Computed values

compound, system, method, remark, ¹³C Fermi contact term a [MHz], axial component b of the carbon-13 hyperfine tensor (A∥ = a + 2b) [MHz]
4H-SiC, "Ni-for-Si substitution, 4H polytype, charge +1, spin 1/2, on the hexagonal site of Si, about Cs symmetry, nucleus: C with 4 Si at 1.88 to 1.89 Å, 4.74 Å from the atom with the most spin, mean of 2 alike", r2SCAN on HSE06 geometries, in a test radical the isotropic part was over 25% off the all-electron value, 8.00, 1.97